With DFT (LDA), we obtain for the Al<sub>2</sub>Pd<sub>5</sub>Si (121) surface (Pbam, no. 55) a surface formation energy of 1.84 J m⁻². With DFT (r2SCAN), we obtain for the O<sub>8</sub>TlV<sub>3</sub> (10-2) surface (P2<sub>1</sub>/m, no. 11) a surface formation energy of 0.27 J m⁻². With DFT (r2SCAN), we obtain for the Ba<sub>2</sub>O<sub>6</sub>SrW (0001) surface (R-3, no. 148) a surface formation energy of 1.03 J m⁻². Calculations on the Ir<sub>3</sub>Si (112) surface (I4/mcm, no. 140) with DFT (r2SCAN) yield a surface formation energy of 2.72 J m⁻². Calculations on the (010) surface of Hf5Zr5Ga6 (Amm2) with DFT (r2SCAN) yield a surface formation energy of 1.97 J m⁻². Calculations on the N<sub>4</sub>OTi<sub>5</sub> (011) surface (Immm, no. 71) with DFT (r2SCAN) yield a surface formation energy of 1.59 J m⁻². Calculations on the CdGa<sub>2</sub>In<sub>2</sub>P<sub>4</sub>Se (11-23) surface (R3m, no. 160) with r2SCAN+rVV10 (remark: may be polar) yield a surface formation energy of 0.90 J m⁻². Calculations on the AlAuTi<sub>2</sub> (112) surface (I4/mmm, no. 139) with DFT (r2SCAN) yield a surface formation energy of 1.78 J m⁻². With DFT (r2SCAN), we obtain for the GeLaSb (010) surface (Cmcm, no. 63) a surface formation energy of 0.82 J m⁻². Calculations on the GaS<sub>2</sub>Te<sub>3</sub>Y<sub>6</sub> (131) surface (C2/m, no. 12) with r2SCAN+rVV10 yield a surface formation energy of 0.76 J m⁻². Calculations on the Cd<sub>2</sub>CuInSe<sub>4</sub> (20-1) surface (Cm, no. 8) with RPBE yield a surface formation energy of 0.19 J m⁻². With DFT (r2SCAN), we obtain for the FLa<sub>4</sub>N<sub>3</sub> (0001) surface (R-3m, no. 166) a surface formation energy of 0.39 J m⁻². Calculations on the Hg<sub>2</sub>SeTe (02-21) surface (R3m, no. 160) with r2SCAN+rVV10 yield a surface formation energy of 0.31 J m⁻². Calculations on the InNbO<sub>3</sub> (210) surface (Fd-3m, no. 227) with DFT (r2SCAN) yield a surface formation energy of 0.58 J m⁻². Calculations on the LaMnSi<sub>2</sub> (150) surface (Cmcm, no. 63) with DFT (r2SCAN) yield a surface formation energy of 1.01 J m⁻². With r2SCAN+rVV10, we obtain for the Hg<sub>2</sub>Te<sub>3</sub>Zn (010) surface (Imm2, no. 44) a surface formation energy of 0.27 J m⁻².